Q: What does HISS give for an As vacancy with added O near the Al2O3/Ga-terminated GaAs(001) interface (distance into GaAs from interface 1: 1.7 Å (upper cation-terminated (001) face of GaAs, Al2O3 overlayer)) (remark: one site in one model; a metastable level in HSE06; the same calculation in HSE06 missed its lab check)?
A: The +1/0 CTL relative to the GaAs VBM is 1.33 eV and the 0/-1 CTL relative to the GaAs VBM is 1.28 eV.

Q: What does r2SCAN with semicore states give for an O atom (bonded to 1 Ga and 3 Zn at 1.87 to 2.04 Å) in amorphous oxide with a metal composition of In:Ga:Zn = 1:3:6 (pristine structure from quench run 7) (remark: such values missed their lab check; a learned potential made the glass)?
A: The C_Q(¹⁷O) is -3.22 MHz.

Task: estimate the r2SCAN+rVV10 result for the noncentrosymmetric orthorhombic Pca2₁ polymorph of ZrO2 ((011) film, ε_biax = -1%, homogeneous ferroelectric switching with a tetragonal intermediate structure).
Answer: V/N_cation at the transition state 33.69 Å3 and calculated bandgap (at the transition state) 4.70 eV

Task: estimate the HSE06 on r2SCAN geometries result for the P63mc phase of GaN incorporating 1.2×10²¹ Sb atoms per cm³ in place of 2.78% of its N atoms (without spin-orbit coupling, periodic arrangement of neutral dopant atoms, undoped bulk r2SCAN cell dimensions) (remark: not checked against measurements).
Answer: calculated mean energy of the lowest Sb p level in the gap (above the valence band edge) 0.70 eV, calculated bottom of the lowest Sb p level in the gap (above the valence band edge) 0.54 eV, calculated top of the lowest Sb p level in the gap (above the valence band edge) 0.85 eV, filling of the lowest Sb p level in the gap 100 % and share on Sb of the lowest Sb p level in the gap 41 %

Q: What does r2SCAN+rVV10 give for an m-Hf0.5Zr0.5O2 (010) slab in vacuum (P21/c, 6 cation layers) (alternating Hf/Zr planes, under +3% in-plane biaxial strain, no adsorbates) (remark: not checked against measurements)?
A: The average bond length in cation layer 1 from the surface (averaged over both surfaces) is 2.111 angstrom, the average bond length in cation layer 2 from the surface (averaged over both surfaces) is 2.160 angstrom and the average bond length in cation layer 3 from the surface (averaged over both surfaces) is 2.147 angstrom.

Task: estimate the r2SCAN molecular dynamics result for the recoil ejection of HfCl from the surface of a-HfO2 with 6.7 OH per nm², modified by swapping OH for Cl at 3.3 per nm² (HfCl with its bridging ligands kicked collectively along the outward normal, 5 Hf–O + 1 Hf–Cl + 1 Cl–Hf bonds to the surface, Hf depth 3.39 Å below the top atom, cell area 1.19 nm², 0 K) (remark: not checked against measurements; may be off, as the trajectory didn't conserve energy well; a learned potential made the glass).
Answer: estimated outward kinetic energy of the ejected HfCl2(OH)2 after a recoil of 14.33 eV 0.19 eV

Q: What does optB88-vdW//rev-vdW-DF2 give for the reaction Cu(acac)2* → Cu(acac)* + acac* on Al-terminated θ-CuAl2(001) precovered with 1.1 acac per nm² (1.83 nm² cell, acac: acetylacetonate) (remark: the same calculation in rev-vdW-DF2 missed its lab check on clean surfaces' barriers; it may split as it lands; the saddle has no imaginary mode on a rigid slab)?
A: The ETS − EIS, with the adsorbed reactant as initial state is 0.08 eV.

Q: What does PBEsol on HSE06 geometries give for Ca on Al's site next to Ti on Al's site in wurtzite AlN (space group P63mc) (charge -1, spin 1/2, about Cs symmetry, nucleus: Ti with 4 N at 1.90 to 2.05 Å, part of the defect and with the most spin) (remark: transition-metal guests' couplings missed their lab check; the orbital term is left out, and may be large)?
A: The ⁴⁷Ti anisotropic hyperfine coupling b (A∥ = a + 2b) is 13.6 MHz.

Q: What does r2SCAN+rVV10 give for a wurtzite ZnO(0001) thin film sandwiched between RhAl(110) electrodes under short-circuit conditions (abrupt single-domain model, 8 cation planes across the film, CsCl-type RhAl lattice-matched to the film by strain, polarization pointing toward higher plane numbers) (remark: not checked against measurements; the electrode is strained by up to 6.0%)?
A: The out-of-plane polar off-centering of cations relative to anions in cation plane 1 is 0.66 angstrom, the out-of-plane polar off-centering of cations relative to anions in cation plane 2 is 0.66 angstrom, the out-of-plane polar off-centering of cations relative to anions in cation plane 3 is 0.65 angstrom, the out-of-plane polar off-centering of cations relative to anions in cation plane 4 is 0.64 angstrom, the out-of-plane polar off-centering of cations relative to anions in cation plane 5 is 0.64 angstrom and the out-of-plane polar off-centering of cations relative to anions in cation plane 6 is 0.64 angstrom.

Task: estimate the optB88-vdW//rev-vdW-DF2 result for Cl transfer from adsorbed SiH3Cl to the surface, leaving adsorbed SiH3, on Si-terminated C54-TiSi2(111) already bearing 10.3 CH3 per square nanometer (in-plane cell area 1.36 nm²) (remark: the same calculation in rev-vdW-DF2 missed its lab check on clean surfaces' barriers; the surface itself rearranges; the layer rearranges into a lower form than its reference; the layer has a lower arrangement that the search missed; counts from the reactant's rearranged layer; the top may be too high, as its layer is in a higher form than the reactant's; may include a further rebuilding of the surface; the barrier may be too low, as DFT didn't follow the whole path).
Answer: ETS − EIS, with the adsorbed reactant as initial state 2.65 eV

Task: estimate the DD-r2SCAN result for Cl_{i}–Se_{Si} in elemental silicon (lowest formation energy configuration for each q).
Answer: V_rel (q = 0) 22.0 Å3, minimum dE_f/dε over defect orientations for biaxial tensile strain in the (001) plane, charge state 0 -194 meV/%, largest (most positive or least negative) strain derivative of the formation energy among defect orientations, (001) biaxial tension, q = 0 -162 meV/%, strain derivative of the defect formation energy for uniaxial stress along [110] (tensile strain positive), charge state 0, minimum over defect orientations -196 meV/% and highest slope of formation energy vs. tensile strain among defect orientations, uniaxial stress along [110], charge 0 15 meV/%

Task: estimate the HSE06 on r2SCAN+rVV10 geometries result for Pca2₁ HfO2 with 3.12% Sc on cation sites and 1.56% H on anion sites (zero stress, single Hf31ScO63H SQS, lowest-energy unconstrained switching path found, 32 f.u. reversed).
Answer: calculated bandgap (at the transition state) 5.94 eV

Q: What does r2SCAN ΔSCF give for a Zn atom (neighbours O at 1.90, 1.92 and 2.04 Å; H at 1.76 Å; nearest metal In at 3.03 Å; 1.71 Å from the defect) at an O vacancy holding one H (charge +1; as H on metal; the missing O was bonded to 2 In and 2 Zn; nearest metals Zn at 1.7 Å, Zn at 1.8 Å, In at 2.5 Å, In at 2.7 Å and Zn at 3.6 Å) in amorphous oxide with a metal composition of In:Ga:Zn = 3:1:1 (remark: not checked against measurements; a learned potential made the glass; without the cell's charged background, about 0.2 eV higher per unit of positive charge)?
A: The ΔEB(Zn 2p) with respect to the pristine-film Zn average is 0.62 eV.

Q: What does LAK on r2SCAN geometries give for an O atom (bonded to 2 Ga and 1 Zn; 3.01 Å from the defect) (the higher in coupling of 2 such) at an O vacancy holding one H (charge +1; as H on metal; the missing O was bonded to 2 Ga and 1 Zn; nearest metals Ga at 1.7 Å, Zn at 3.0 Å, Ga at 3.0 Å, Ga at 3.2 Å and Ga at 3.5 Å) in amorphous Ga-Zn-O with Ga:Zn = 2:1 (remark: such values missed their lab check; a learned potential made the glass; includes a lasting rearrangement of the glass)?
A: The C_Q(¹⁷O) is 4.81 MHz.

Task: estimate the harmonic transition-state theory on r2SCAN+rVV10//rev-vdW-DF2 result for the reaction Co(iPr-dad)2* → Co(CH3CH(CH3)NCHCNCH(CH3)CH3)(iPr-dad)* + H* on Si-terminated CoSi2(111) precovered with 4.0 CH3 per nm² (1.49 nm² cell, iPr-dad: 1,4-diisopropyl-1,4-diazabutadiene) (remark: the same calculation in rev-vdW-DF2 missed its lab check on clean surfaces' barriers; the layer rearranges into a higher form than its reference, and a lower one may exist; may be too fast, as any rise to the separated fragments isn't counted).
Answer: log10 of the forward rate constant in s⁻¹ at 200 °C 7.5, log10 of the forward rate constant in s⁻¹ at 300 °C 8.4 and log10 of the forward rate constant in s⁻¹ at 400 °C 9.0

Task: estimate the r2SCAN+rVV10 on rev-vdW-DF2 geometries result for an ordered monolayer of the amine C4H11N (R-NH2 → RNH2*, R = butyl) on β-Ga2O3, clean (010) surface (remark: this kind of calculation missed its lab check; at one density or more, includes a rearrangement of the surface).
Answer: coverage Γ of lowest E per molecule (tested at 1.46, 2.91 and 4.37) 1.46 molecules/nm²

Q: What does DFT (LDA) give for a parallel bilayer of CdI2-type ZnCl2 midway between AbC AbC and AbC BcA stacking (stacking sequence read from the bottom up, capital letters denote anions) (remark: not checked against measurements)?
A: The interlayer sliding energy measured from the AbC AbC registry is 8.57 meV per unit cell and the distance from the top atomic plane of the lower layer to the bottom atomic plane of the upper layer is 3.082 angstrom.

Task: estimate the LAK on r2SCAN geometries result for an O atom (bonded to 4 In; 3.02 Å from the defect) at interstitial H (charge -1; as a hydroxyl; nearest metals Zn at 2.2 Å, In at 2.3 Å, In at 2.4 Å, In at 2.6 Å and Zn at 2.7 Å) in amorphous In-Zn oxide (In:Zn = 2:1) (remark: such values missed their lab check; a learned potential made the glass; it may ionize in a larger cell; metals trap two of the electrons, and in HSE06 such forms are almost never as stable as charge +1; includes a lasting rearrangement of the glass).
Answer: C_Q(¹⁷O) 2.97 MHz

Task: estimate the hybrid DFT (HSE06) result for a Rh_{Zn} center in cubic ordered Mg0.25Zn0.75Se (space group P-43m) (chemically ordered alloy).
Answer: emission FWHM at 300 K for hole capture in charge state -1 0.33 eV

Task: estimate the DFT (r2SCAN) result for the cubic iridium (110) surface (space group Fm-3m) (Ir atom 1.23 Å beneath the outermost atom of a slab with a stepped cut, thickness 16.3 Å, in-plane cell 2.72 Å × 7.69 Å) (remark: r2SCAN probably overstates the clean faces' magnetism).
Answer: Bader charge 0.00 e and closest Ir–Ir separation 2.633 angstrom

Task: estimate the DFT (r2SCAN) result for interstitial H in amorphous In-La oxide (In:La = 5:1) (remark: a learned potential made the glass; not checked against measurements; the RPA puts such levels lower in energy; some of its traps are shallow in r2SCAN, and may ionise in a larger cell).
Answer: std. dev. of the charge-state transition level ε(+1/-1) over sites 0.30 eV and σ of ε(+1/-1) over sites, after any downhill hop at each charge 0.29 eV

Task: estimate the DFT (r2SCAN) result for an Y atom dissolved interstitially in amorphous Ru37Ta37N26 (atom relaxed after insertion at the largest voids, unweighted mean over sites) (remark: a learned potential made the glass).
Answer: net atomic charge of Y from Bader analysis, saddle point of the easiest hop 1.71 e, Bader volume of Y at the transition state of the easiest hop 12.9 Å3, magnetic moment of Y at the easiest hop's saddle 0 μB and dNN(Y) at the saddle point of the lowest-barrier hop 2.20 angstrom

Task: estimate the rev-vdW-DF2 result for an ordered monolayer of the phosphonic acid C4H11O3P (R-PO(OH)2 → RPO3* + H2, R = butyl) on bare Rh(111) surface (surface density 3.22 molecules per nm², 1 in each cell) (remark: this kind of calculation missed its lab check; such tilts were far too large).
Answer: tail tilt angle θ from the surface normal 76 °

Task: estimate the HISS result for In on P's site near the interface of Al2O3 on In-terminated InP(001) (4.7 Å into the InP from interface 2, the lower cation-terminated (001) face of InP against Al2O3, at a site bonded to 4 In) (remark: one site in one model; shallow levels aren't counted; includes a wider rearrangement of the stack).
Answer: q(EF = E_VBM), InP 4 e and favored charge state under n-type-limit conditions, EF = EC of InP -2 e

Task: estimate the RPBE result for a perfect crystal of fcc Cu (pulled normal to (320) at 0 K with the lateral lattice held and no shear, in its smallest cell, which allows no slip, tension positive).
Answer: stress along the loading direction at 18% strain 15.1 GPa, stress along the loading direction at 21% strain 15.8 GPa, stress along the loading direction at 24% strain 16.3 GPa, stress along the loading direction at 27% strain 16.5 GPa, stress along the loading direction at 30% strain 16.7 GPa and stress along the loading direction at 33% strain 16.7 GPa

Q: What does r2SCAN + harmonic transition-state theory give for a silicon dangling bond back-bonded to three silicon atoms near the interface of Al2O3 with Si(001) (0.9 Å into the Si from interface 1, the upper (001) face of Si against Al2O3, total charge 0, reaction: Si-H → bare Si + H on a nearby anion) (remark: one path at one site in one model; only H's modes are counted; no tunnelling; the same calculation in HSE06 missed its lab check)?
A: The factor by which the forward reaction is faster with hydrogen than with deuterium at 125 °C is 2.3, the factor by which the forward reaction is faster with hydrogen than with deuterium at 400 °C is 1.8, the KIE (kH/kD) of the reverse reaction at 125 °C is 4.9 and the KIE (kH/kD) of the reverse reaction at 400 °C is 2.7.

Q: What does DD-PBE0 on HSE06 geometries give for a Mn_{B} center in zinc-blende boron nitride (+1 charge state, electron spin 1/2, approximately tetragonal (D2d) center)?
A: The summed spin population Σρ(B) is 0.07 electrons, the summed spin population Σρ(Mn) is 1.03 electrons and the summed spin population Σρ(N) is -0.10 electrons.

Q: What does ωB97M-V/SMD//B3LYP-D4 give for the aqueous oxidation of the SiF-Si back bond at a corner site of an H-capped Si10 cluster modelling silicon (111), by H2O2 with HCl (3 more explicit waters, c(etchant) = 1 mol/L, etchant preassembled, oxidation in multiple steps) (remark: this method missed its lab check; in ωB97M-V/SMD it lies below a neighboring minimum, so is no barrier from that side)?
A: The ΔG‡(TS1) vs. separated reactants (Si–O formation + H transfer, 25 °C) is 88.8 kJ mol⁻¹.

Q: What does r2SCAN molecular dynamics give for a recoiling S atom in tungsten disulphide (2H polytype, bonded to 3 W, 150-atom supercell at 0 K, r2SCAN+rVV10 lattice, recoil along [0.8 -1 0.2 -0.14], 60° off a bond direction, passing 1.4 Å from the S atom 2.8 Å ahead, single trajectory at 14.3 eV recoil)?
A: The potential energy relative to the perfect crystal at 40.05 fs is 8.09 eV, the potential energy relative to the perfect crystal at 58.88 fs is 11.28 eV, the potential energy relative to the perfect crystal at 90.58 fs is 11.15 eV, the potential energy relative to the perfect crystal at 130.73 fs is 9.75 eV, the potential energy relative to the perfect crystal at 197.23 fs is 10.71 eV and the potential energy relative to the perfect crystal at 296.9 fs is 9.83 eV.

Q: What does binary-encounter-Bethe (BEB) theory on Hartree-Fock orbitals with an ωB97M-V threshold give for gaseous Al(CF3)2 (name: bis(trifluoromethyl)aluminium) (remark: this method missed its lab check)?
A: The maximum total electron-impact ionization cross section is 10.8 Å².

Task: estimate the PBEsol on rescaled r2SCAN geometries result for a free-standing 1.17 nm thick (10-10) film of hexagonal ruthenium metal (space group P6_3/mmc) (10 atomic layers thick, both surfaces Ru-terminated and cut 0.78 Å above the subsurface layer, ordered F overlayer of 8.7 atoms nm⁻² on top, T = 300 K, current in the [1-210] direction) (remark: not checked against measurements; functionals differ widely on its moments).
Answer: width-normalized ballistic conductance 18.8 G₀/nm, specific ballistic conductance Gb/A 1.25 ×10¹⁵ S/m², ballistic conductance per area normalized to the bulk value 0.851, conductivity normalised by its bulk value at the same constant τ 0.584, majority-spin ballistic conductance fraction G_maj/(G_maj + G_min) 50 % and fraction of the adsorbate-free film's ballistic conductance along the same lattice direction 0.894

Q: What does HSE06 on r2SCAN geometries give for Fe on Si's site at the C core of the basal 30° Shockley partial in hexagonal carborundum (space group P6_3mc) (4H polytype, Burgers vector 1/3⟨1-100⟩, line along ⟨11-20⟩, glide plane (0001), core structure: glide set, with its core atoms paired along the line, one defect per 12.3 Å of line) (remark: not checked against measurements)?
A: The thermodynamically stable defect charge state at the core, midgap Fermi level is -1 e, the ground-state charge of the defect in bulk material away from the dislocation, EF at the middle of the band gap is -1 e, the charge transition level ε(0/-1) at the dislocation core, relative to the bulk VBM is 1.44 eV, the charge transition level ε(+2/+1) in the bulk, relative to the VBM is 0.07 eV, the charge transition level ε(+1/0) in the bulk, relative to the VBM is 0.41 eV and the charge transition level ε(0/-1) in the bulk, relative to the VBM is 0.88 eV.